First-principles data

According to phonons at Γ and the response to a field (r2SCAN+rVV10), BaSe2 (space group C2/c) (temperature: 600, bands: hse06, carriers: electrons, doping: 19) has a static dielectric constant used in AMSET of 11.3 and an effective phonon energy for polar optical scattering of 16 meV.

At the r²SCAN level, SrLaAlHfO6 (space group R3, rhombohedral) shows a volume of 12 Å^3/atom.

At the GGA-PBEsol level, Li2Cu5S5 (space group C2, monoclinic) shows an E_form of -0.5 eV per atom.

According to r2SCAN, from the Fermi surface, Li2BaBiF6 (space group Fm-3m, cubic) has a mean free-carrier plasma frequency ωpl of 2.31 eV.